DFT results

[OFR2] MgCd₂ZnS₄ in P3m1: direction-averaged hole mass mh (harmonic mean) = 0.521 m_0
[r2SCAN+SOC] La₃Tl₃S₃Te₂Se in Cm: direction-averaged hole mass mh (harmonic mean) = 0.458 m_0, LaTlSSe–LaTlSTe mixing energy (R3m endmembers as reference) = 1.251 meV/atom
[PBEsol] Cs₂Y₂S₃Te in P3m1: direction-averaged hole mass mh (harmonic mean) = 0.439 m_0, modulus of rigidity (Hill average) = 24.12 GPa, E_Hill = 60.49 GPa, C11 = 71.38 GPa, C12 = 24.83 GPa
[LDA] CaHgF₄ in P4/mmm (remark: doubtful): direction-averaged hole mass mh (harmonic mean) = 5.397 m_0
[BLYP] TlScTe₂ in R3m: direction-averaged hole mass mh (harmonic mean) = 0.262 m_0
[r²SCAN] ordered Hg₀.₅Zn₀.₅Se in Cm: direction-averaged hole mass mh (harmonic mean) = 0.111 m_0
[TASK] YScAl₂O₆ in R-3: direction-averaged hole mass mh (harmonic mean) = 1.495 m_0
[PBEsol] Pb4CdSe2Te3 in R3m: direction-averaged hole mass mh (harmonic mean) = 0.212 m_0